Calculated properties

Crystal & Case & Functional & Remark & Result \\
\hline
hydrogen interstitial defect in a-In-Sn-O, In/Sn = 5/1 & mean over samples & DFT-r2SCAN & a learned potential made the glass; the activation energy is too high, to judge by measurements on In-Ga-Zn oxides & long-range migration barrier from the deepest site (charge +1) 1.36 eV \\
interstitial H in amorphous In-Si oxide (In:Si = 5:1) & 155-atom sample no. 2 & DFT-HSE06 & a learned potential made the glass; the activation energy is too high, to judge by measurements on In-Ga-Zn oxides & long-range migration barrier from the deepest site (charge +1) 1.31 eV \\
hydrogen interstitial defect in a-In-Sn-O, In/Sn = 9/1 & 153-atom sample no. 6 & HISS & a learned potential made the glass; the activation energy is too high, to judge by measurements on In-Ga-Zn oxides & long-range migration barrier from the deepest site (charge +1) 1.66 eV \\
interstitial H in amorphous In2O3 (in cells of 150 atoms) & mean over samples & HSE06 (relaxed in HSE06) & a learned potential made the glass; the activation energy is too high, to judge by measurements on In-Ga-Zn oxides & long-range migration barrier from the deepest site (charge +1) 1.35 eV \\
O-vacancy defect in a-In-Ga-Zn-O of metal composition In:Ga:Zn = 2:1:2 (atomic) & 161-atom sample no. 1 & HISS & a learned potential made the glass; not checked against measurements; corrected for the glass's own relaxation & long-range migration barrier from the deepest site (charge +2) 1.82 eV \\
interstitial H in amorphous In-Ga-Sn oxide (In:Ga:Sn = 4:1:1) & 155-atom sample no. 6 & HISS & a learned potential made the glass; the activation energy is too high, to judge by measurements on In-Ga-Zn oxides & long-range migration barrier from the deepest site (charge +1) 1.57 eV \\
H interstitial in amorphous In-Al-Zn-O (In:Al:Zn = 3:1:2) & mean over samples & DD-PBE0 & a learned potential made the glass; the activation energy is too high, to judge by measurements on In-Ga-Zn oxides & long-range migration barrier from the deepest site (charge +1) 1.37 eV \\
hydrogen interstitial defect in a-In-Si-O, In/Si = 14/1 & 152-atom sample no. 6 & DD-PBE0 & a learned potential made the glass; the activation energy is too high, to judge by measurements on In-Ga-Zn oxides & long-range migration barrier from the deepest site (charge +1) 1.44 eV \\